{"formula": "Rb2MnSnCl6", "sg": "Fm-3m, no. 225", "xc": "r2SCAN+U+rVV10", "electron density of states mass [m_e]": 1.3, "effective density of conduction states at 300 K [per cm³]": 3.7e+19, "distance to the next conduction band of its spin [eV]": 0.36, "hole mass [m_e]": 1.1, "hole density of states mass [m_e]": 2.1, "effective density of valence states at 300 K [per cm³]": 7.9e+19}
{"formula": "Ag2ZnBr4", "sg": "I-42m, no. 121", "xc": "r2SCAN+rVV10", "electron density of states mass [m_e]": 0.29, "effective density of conduction states at 300 K [per cm³]": 4e+18, "distance to the next conduction band [eV]": 2.78, "hole mass [m_e]": 1.7, "hole density of states mass [m_e]": 2.5, "effective density of valence states at 300 K [per cm³]": 1e+20}
{"formula": "C16H16O4S", "sg": "P-1, no. 2", "xc": "r2SCAN+rVV10", "electron density of states mass [m_e]": 13, "effective density of conduction states at 300 K [per cm³]": 1.2e+21, "distance to the next conduction band [eV]": 0.03, "hole mass [m_e]": 5.8, "hole density of states mass [m_e]": 5.3, "effective density of valence states at 300 K [per cm³]": 3.1e+20}
{"formula": "AgCr3O8", "sg": "C2/m, no. 12", "xc": "r2SCAN+U", "electron density of states mass [m_e]": 11, "effective density of conduction states at 300 K [per cm³]": 9e+20, "distance to the next conduction band of its spin [eV]": 0.01, "hole mass [m_e]": 5.5, "hole density of states mass [m_e]": 6.8, "effective density of valence states at 300 K [per cm³]": 4.4e+20}
{"formula": "CsRb2PuF6", "sg": "P21/c, no. 14", "xc": "r²SCAN", "electron density of states mass [m_e]": 22, "effective density of conduction states at 300 K [per cm³]": 2.6e+21, "distance to the next conduction band of its spin [eV]": 0.00, "distance to the conduction bottom of the other spin [eV]": 0.30, "hole density of states mass [m_e]": 24, "effective density of valence states at 300 K [per cm³]": 2.9e+21}
{"formula": "La2CoFeO6", "sg": "R-3", "xc": "r2SCAN+U", "electron density of states mass [m_e]": 2.6, "effective density of conduction states at 300 K [per cm³]": 1e+20, "distance to the next conduction band of its spin [eV]": 0.00, "distance to the conduction bottom of the other spin [eV]": 0.24, "hole mass [m_e]": 1.0, "hole density of states mass [m_e]": 2.6}
{"formula": "ordered Rb0.5K1.5CdH4", "sg": "P-3m1, no. 164", "xc": "r²SCAN", "electron density of states mass [m_e]": 1.1, "effective density of conduction states at 300 K [per cm³]": 2.9e+19, "distance to the next conduction band [eV]": 1.20, "hole mass [m_e]": 3.6, "hole density of states mass [m_e]": 7.6, "effective density of valence states at 300 K [per cm³]": 5.2e+20}
{"formula": "C2H7CeO8S", "sg": "P-1, no. 2", "xc": "r2SCAN+rVV10", "electron density of states mass [m_e]": 23, "effective density of conduction states at 300 K [per cm³]": 2.8e+21, "distance to the next conduction band of its spin [eV]": 0.00, "distance to the conduction bottom of the other spin [eV]": 0.78, "hole density of states mass [m_e]": 19, "effective density of valence states at 300 K [per cm³]": 2.1e+21}
{"formula": "orthorhombic ErP5O14", "xc": "r²SCAN", "electron density of states mass [m_e]": 0.54, "effective density of conduction states at 300 K [per cm³]": 9.9e+18, "distance to the next conduction band [eV]": 0.76, "hole mass [m_e]": 12, "hole density of states mass [m_e]": 8.4, "effective density of valence states at 300 K [per cm³]": 6.1e+20}
{"formula": "EuLu2Se4", "sg": "Pnma", "xc": "r2SCAN+rVV10", "electron density of states mass [m_e]": 0.62, "effective density of conduction states at 300 K [per cm³]": 1.2e+19, "distance to the next conduction band of its spin [eV]": 0.28, "hole density of states mass [m_e]": 38, "effective density of valence states at 300 K [per cm³]": 5.9e+21, "distance to the next valence band of its spin [eV]": 0.00}
{"formula": "CdI2-type ZrSe2", "xc": "r2SCAN+rVV10", "electron density of states mass [m_e]": 1.7, "effective density of conduction states at 300 K [per cm³]": 5.4e+19, "distance to the next conduction band [eV]": 2.10, "hole mass [m_e]": 0.54, "hole density of states mass [m_e]": 1.9, "effective density of valence states at 300 K [per cm³]": 6.3e+19}
{"formula": "CuZnTi(PO4)3", "sg": "R3c, no. 161", "xc": "r²SCAN", "electron density of states mass [m_e]": 16, "effective density of conduction states at 300 K [per cm³]": 1.6e+21, "distance to the next conduction band of its spin [eV]": 0.00, "hole mass [m_e]": 3.1, "hole density of states mass [m_e]": 3.3, "effective density of valence states at 300 K [per cm³]": 1.5e+20}
{"formula": "C9H13NO3", "sg": "P21, no. 4", "xc": "r2SCAN+rVV10", "electron density of states mass [m_e]": 7.9, "effective density of conduction states at 300 K [per cm³]": 5.6e+20, "distance to the next conduction band [eV]": 0.00, "hole mass [m_e]": 19, "hole density of states mass [m_e]": 15, "effective density of valence states at 300 K [per cm³]": 1.4e+21}
{"formula": "Sr2CuO3", "sg": "Immm, no. 71", "xc": "r²SCAN", "electron density of states mass [m_e]": 5.8, "effective density of conduction states at 300 K [per cm³]": 3.5e+20, "distance to the next conduction band of its spin [eV]": 1.27, "hole mass [m_e]": 0.78, "hole density of states mass [m_e]": 4.6, "effective density of valence states at 300 K [per cm³]": 2.5e+20}
{"formula": "CoSi3P3", "sg": "P21, no. 4", "xc": "r²SCAN", "electron density of states mass [m_e]": 2.7, "effective density of conduction states at 300 K [per cm³]": 1.1e+20, "distance to the next conduction band [eV]": 0.00, "hole mass [m_e]": 1.4, "hole density of states mass [m_e]": 3.5, "effective density of valence states at 300 K [per cm³]": 1.6e+20}
{"formula": "Li2ThTe3", "sg": "C2/m", "xc": "r2SCAN+rVV10", "electron density of states mass [m_e]": 0.81, "effective density of conduction states at 300 K [per cm³]": 1.8e+19, "distance to the next conduction band [eV]": 0.36, "hole mass [m_e]": 0.87, "hole density of states mass [m_e]": 1.9, "effective density of valence states at 300 K [per cm³]": 6.4e+19}